Task: estimate the HSE06 on r2SCAN geometries result for an O atom (bonded to 2 In and 2 Zn; 3.85 Å from the defect) at interstitial H (charge +1; as a hydroxyl; nearest metals Ga at 2.4 Å, In at 2.7 Å, Ga at 3.3 Å, Zn at 3.5 Å and Ga at 3.7 Å) in a-InGaZnO4 (low density, 4.75 g/cc) (remark: such values missed their lab check; a learned potential made the glass).
Answer: ¹⁷O quadrupolar coupling constant C_Q -3.79 MHz